First-principles data

compound; symmetry; theory; density of states within about 0.4 eV of the Fermi level [states/eV per atom]; largest spin moment on one atom [μB]
VO2; I4/m, #87; DFT-PBEsol; 0.475; 1.167